DFT results

tetragonal SrLa4Ag5 in P4/mmm
functional: DFT-HSE06
density of states within about 0.2 eV of the Fermi level: 0.650 states/eV per atom